First-principles data

Compound  Symmetry  Method  Remark  Result
C10H9NO5S  P-1  r2SCAN+rVV10  -  elastic stiffness constant C45 -1.4 GPa; elastic stiffness constant C46 -2.1 GPa; elastic stiffness constant C56 -1.3 GPa
Co(OH)2  C2/m  r2SCAN+U+rVV10  -  elastic stiffness constant C44 33.4 GPa; elastic stiffness constant C55 34.0 GPa; elastic stiffness constant C66 41.9 GPa; elastic stiffness constant C15 -5.7 GPa; elastic stiffness constant C25 2.8 GPa; elastic stiffness constant C35 2.8 GPa
tetragonal Ca4SnS5  I4/mmm  r²SCAN  -  elastic stiffness constant C11 113 GPa; elastic stiffness constant C12 46.8 GPa; elastic stiffness constant C13 22.8 GPa; elastic stiffness constant C33 135 GPa; elastic stiffness constant C44 28.3 GPa; elastic stiffness constant C66 57.8 GPa
orthorhombic Zr3AlS  Cmcm  r²SCAN  -  elastic stiffness constant C11 163 GPa; elastic stiffness constant C12 123 GPa; elastic stiffness constant C13 80.0 GPa; elastic stiffness constant C22 151 GPa; elastic stiffness constant C23 74.8 GPa; elastic stiffness constant C33 240 GPa
Zr4SnS8  R-3m  r²SCAN  -  elastic stiffness constant C11 124 GPa; elastic stiffness constant C12 27.8 GPa; elastic stiffness constant C13 17.5 GPa; elastic stiffness constant C33 50.8 GPa; elastic stiffness constant C44 20.8 GPa; elastic stiffness constant C14 -7.6 GPa
La2CoNiSn4  Amm2  r²SCAN  -  elastic stiffness constant C11 145 GPa; elastic stiffness constant C12 43.4 GPa; elastic stiffness constant C13 61.9 GPa; elastic stiffness constant C22 117 GPa; elastic stiffness constant C23 51.6 GPa; elastic stiffness constant C33 127 GPa
monoclinic Ni2Pd3O8  C2/m  r2SCAN+U  -  elastic stiffness constant C11 175 GPa; elastic stiffness constant C12 85.3 GPa; elastic stiffness constant C13 120 GPa; elastic stiffness constant C22 311 GPa; elastic stiffness constant C23 115 GPa; elastic stiffness constant C33 289 GPa
PbMnO(BO3)  Pnma  r2SCAN+U  -  elastic stiffness constant C44 72.3 GPa; elastic stiffness constant C55 40.5 GPa; elastic stiffness constant C66 29.4 GPa
orthorhombic Au2(SeO3)2(SeO4)  Cmc21  r2SCAN+rVV10  -  elastic stiffness constant C44 6.1 GPa; elastic stiffness constant C55 18.7 GPa; elastic stiffness constant C66 9.3 GPa
triclinic C7H7KO6S  P-1  r2SCAN+rVV10  -  elastic stiffness constant C44 3.7 GPa; elastic stiffness constant C55 8.0 GPa; elastic stiffness constant C66 10.7 GPa; elastic stiffness constant C14 -0.3 GPa; elastic stiffness constant C15 -4.2 GPa; elastic stiffness constant C16 -0.5 GPa
orthorhombic BaRh2B2  Fddd  r²SCAN  -  elastic stiffness constant C44 58.1 GPa; elastic stiffness constant C55 69.2 GPa; elastic stiffness constant C66 60.7 GPa
orthorhombic Na2PdS2  Cmc21  r²SCAN  -  elastic stiffness constant C44 22.7 GPa; elastic stiffness constant C55 10.3 GPa; elastic stiffness constant C66 17.7 GPa
monoclinic Sr3Ag2Bi4  C2/m  r2SCAN+rVV10  -  elastic stiffness constant C11 48.5 GPa; elastic stiffness constant C12 39.0 GPa; elastic stiffness constant C13 28.5 GPa; elastic stiffness constant C22 70.7 GPa; elastic stiffness constant C23 23.7 GPa; elastic stiffness constant C33 77.3 GPa
orthorhombic ZrPS  Immm  r²SCAN  -  elastic stiffness constant C44 70.5 GPa; elastic stiffness constant C55 79.6 GPa; elastic stiffness constant C66 63.8 GPa
hexagonal HfS2  P63/mmc  r2SCAN+rVV10  elastically unstable  elastic stiffness constant C11 139 GPa; elastic stiffness constant C12 25.4 GPa; elastic stiffness constant C13 4.4 GPa; elastic stiffness constant C33 27.0 GPa; elastic stiffness constant C44 -4.3 GPa
orthorhombic LaFe2SiN  Cmcm  r²SCAN  -  elastic stiffness constant C11 207 GPa; elastic stiffness constant C12 85.4 GPa; elastic stiffness constant C13 93.4 GPa; elastic stiffness constant C22 274 GPa; elastic stiffness constant C23 51.2 GPa; elastic stiffness constant C33 229 GPa
tetragonal BiIn2Te4  P4/nnc  r2SCAN+rVV10  -  elastic stiffness constant C11 37.5 GPa; elastic stiffness constant C12 5.1 GPa; elastic stiffness constant C13 8.9 GPa; elastic stiffness constant C33 56.3 GPa; elastic stiffness constant C44 12.0 GPa; elastic stiffness constant C66 12.2 GPa
triclinic Mg2MnTaO6  P1  r2SCAN+U  -  elastic stiffness constant C45 -3.2 GPa; elastic stiffness constant C46 -3.0 GPa; elastic stiffness constant C56 -2.8 GPa
tetragonal HfNb2  I4/mmm  r²SCAN  -  elastic stiffness constant C11 223 GPa; elastic stiffness constant C12 88.1 GPa; elastic stiffness constant C13 106 GPa; elastic stiffness constant C33 219 GPa; elastic stiffness constant C44 8.8 GPa; elastic stiffness constant C66 44.0 GPa
ZrPd6Au5  Cmmm  r²SCAN  -  elastic stiffness constant C11 213 GPa; elastic stiffness constant C12 134 GPa; elastic stiffness constant C13 157 GPa; elastic stiffness constant C22 218 GPa; elastic stiffness constant C23 153 GPa; elastic stiffness constant C33 206 GPa
orthorhombic Sc6AuZn5  Cmmm  r²SCAN  -  elastic stiffness constant C11 169 GPa; elastic stiffness constant C12 25.2 GPa; elastic stiffness constant C13 67.4 GPa; elastic stiffness constant C22 170 GPa; elastic stiffness constant C23 65.8 GPa; elastic stiffness constant C33 130 GPa
orthorhombic Y2RhIrAl  Imm2  r²SCAN  -  elastic stiffness constant C44 17.2 GPa; elastic stiffness constant C55 56.6 GPa; elastic stiffness constant C66 33.3 GPa
trigonal Nb3Cl8  P-3m1  r2SCAN+rVV10  -  elastic stiffness constant C11 115 GPa; elastic stiffness constant C12 31.8 GPa; elastic stiffness constant C13 9.9 GPa; elastic stiffness constant C33 34.3 GPa; elastic stiffness constant C44 7.8 GPa; elastic stiffness constant C14 -1.6 GPa
full-Heusler Co2HfSn  -  r²SCAN  -  elastic stiffness constant C11 267 GPa; elastic stiffness constant C12 124 GPa; elastic stiffness constant C44 111 GPa
Fe5Co  C2/m  r²SCAN  -  elastic stiffness constant C11 268 GPa; elastic stiffness constant C12 151 GPa; elastic stiffness constant C13 123 GPa; elastic stiffness constant C22 261 GPa; elastic stiffness constant C23 148 GPa; elastic stiffness constant C33 293 GPa
BaAgF4  Cmcm  r²SCAN  -  elastic stiffness constant C11 104 GPa; elastic stiffness constant C12 17.8 GPa; elastic stiffness constant C13 51.5 GPa; elastic stiffness constant C22 31.9 GPa; elastic stiffness constant C23 29.6 GPa; elastic stiffness constant C33 76.6 GPa
tetragonal Ca4GeS5  I4  r²SCAN  -  elastic stiffness constant C16 -12.0 GPa
orthorhombic BiMnCr2O8  Cmmm  r2SCAN+U  -  elastic stiffness constant C44 123 GPa; elastic stiffness constant C55 93.5 GPa; elastic stiffness constant C66 35.3 GPa
FeRh2Se4  Cm  r²SCAN  -  elastic stiffness constant C44 37.8 GPa; elastic stiffness constant C55 35.3 GPa; elastic stiffness constant C66 42.1 GPa; elastic stiffness constant C15 -1.7 GPa; elastic stiffness constant C25 12.2 GPa; elastic stiffness constant C35 10.0 GPa
tetragonal Tm10S19  P42/n  r²SCAN  -  elastic stiffness constant C16 -11.1 GPa
tetragonal Ti5WZn4  P4/mmm  r²SCAN  -  elastic stiffness constant C11 171 GPa; elastic stiffness constant C12 114 GPa; elastic stiffness constant C13 103 GPa; elastic stiffness constant C33 165 GPa; elastic stiffness constant C44 90.0 GPa; elastic stiffness constant C66 100 GPa
monoclinic Sb2AsSe  Cm  r2SCAN+rVV10  -  elastic stiffness constant C11 63.5 GPa; elastic stiffness constant C12 19.7 GPa; elastic stiffness constant C13 23.6 GPa; elastic stiffness constant C22 93.0 GPa; elastic stiffness constant C23 46.7 GPa; elastic stiffness constant C33 59.8 GPa